First-principles data

PBEsol predicts that B$_{Ga}$ in corundum-type gallium sesquioxide (q = +4, with off-site relaxation of the boron atom) (remark: rough, as an atom is too loosely held to be harmonic) has an on-site force constant of B (softest direction) of 17.2 eV/Å², an on-site force constant of B (intermediate direction) of 31.6 eV/Å² and an on-site force constant of B (stiffest direction) of 40.3 eV/Å².